First-principles data

Cr8Ru [I4/mmm, No. 139]; r²SCAN-L (remark: doubtful: it includes the strain energy of another functional's geometry); formation energy per atom: 0.11 eV atom⁻¹
Sc2GeS [R-3m, No. 166]; DFT-HSE06 (remark: doubtful: it includes the strain energy of another functional's geometry); formation energy per atom: -1.49 eV atom⁻¹
Hg3S2Se [Cmc21, No. 36]; PET-MAD-S 1.6 (machine-learned potential); formation energy per atom: -0.24 eV atom⁻¹
B4NP2As [Cm, No. 8]; DFT-PBEsol; formation energy per atom: -0.19 eV atom⁻¹
MoAl [Fd-3m, No. 227]; DFT-PBEsol; formation energy per atom: -0.19 eV atom⁻¹
LaPt3Au [Imm2]; optB88-vdW (remark: doubtful: it includes the strain energy of another functional's geometry); formation energy per atom: -0.57 eV atom⁻¹
WV3Se8 [Cm, No. 8]; r²SCAN+D3(BJ) (remark: doubtful: it includes the strain energy of another functional's geometry); formation energy per atom: -0.77 eV atom⁻¹
Cs2LiAlCl6 [P-3m1, No. 164]; PET-OMat-S+D3(BJ) (machine-learned potential); formation energy per atom: -2.13 eV atom⁻¹
Sr4NiS6 [R-3c, No. 167]; DFT-HSE06; formation energy per atom: -1.61 eV atom⁻¹
In2AlGa5B2P10 [Cm, No. 8]; DFT-PBEsol; formation energy per atom: -0.18 eV atom⁻¹
MnFe3Pt4Ni8 [Pmm2]; MACE-MPA-0 (machine-learned potential); formation energy per atom: -0.17 eV atom⁻¹
Nb2TiMoC4 [I-4m2, No. 119]; r²SCAN+D3(BJ)-ATM; formation energy per atom: -0.62 eV atom⁻¹
Mg2Rh5B4 [Fmmm, No. 69]; mBEEF (remark: doubtful: it includes the strain energy of another functional's geometry); formation energy per atom: -0.46 eV atom⁻¹
Au3Zn8 [C2/m, No. 12]; optPBE-vdW (remark: doubtful: it includes the strain energy of another functional's geometry); formation energy per atom: -0.10 eV atom⁻¹
Fe4Co3NiPt4 [Imm2]; MACE-MPA-0 (machine-learned potential); formation energy per atom: -0.11 eV atom⁻¹
CaCu2O2 [I41/amd]; DFT-r2SCAN; formation energy per atom: -1.56 eV atom⁻¹
TlZnCl3 [C2/m, No. 12]; DFT-r2SCAN; formation energy per atom: -1.32 eV atom⁻¹
scheelite-type ScVO4; DFT-PBEsol; formation energy per atom: -2.89 eV atom⁻¹
Sb4O2S2TeSe [Cm, No. 8]; MS-B86bl (remark: doubtful: it includes the strain energy of another functional's geometry); formation energy per atom: -0.46 eV atom⁻¹
In2GaP2As [I-4m2, No. 119]; DFT-HSE06; formation energy per atom: -0.37 eV atom⁻¹
CsLiHgF6 [P312, No. 149]; MS-PBEl (remark: doubtful: it includes the strain energy of another functional's geometry); formation energy per atom: -1.66 eV atom⁻¹
PdNi2Si4 [R-3m, No. 166]; vdW-DF-cx (remark: doubtful: it includes the strain energy of another functional's geometry); formation energy per atom: -0.43 eV atom⁻¹
Mn3V3Si2 [Pn-3m, No. 224]; MACE-MPA-0 (machine-learned potential); formation energy per atom: -0.30 eV atom⁻¹
MgZn2O3 [P-3m1, No. 164]; MACE-MPA-0 (machine-learned potential); formation energy per atom: -1.90 eV atom⁻¹
Au4Cu [I4/mmm, No. 139]; r²SCAN+D4; formation energy per atom: -0.03 eV atom⁻¹
RhPd [P-3m1, No. 164]; r²SCAN+SOC (remark: doubtful: it includes the strain energy of another functional's geometry); formation energy per atom: 0.08 eV atom⁻¹
BaIrGaO6 [P312, No. 149]; TM (remark: doubtful: it includes the strain energy of another functional's geometry); formation energy per atom: -1.48 eV atom⁻¹
VFeCo4B8 [C2/m]; DFT-r2SCAN; formation energy per atom: -0.34 eV atom⁻¹
Hf3Mo2Pd [Cmmm]; DFT-HSE06 (remark: doubtful: it includes the strain energy of another functional's geometry); formation energy per atom: -0.27 eV atom⁻¹
IrRh2Ni2Al5 [P4/mmm, No. 123]; DFT-PBEsol; formation energy per atom: -0.88 eV atom⁻¹
CaPdCuGa2 [I-4m2, No. 119]; DFT-HSE06 (remark: doubtful: it includes the strain energy of another functional's geometry); formation energy per atom: -0.55 eV atom⁻¹
TaSi6C7 [R3m, No. 160]; PET-OMAD-S (machine-learned potential); formation energy per atom: -0.16 eV atom⁻¹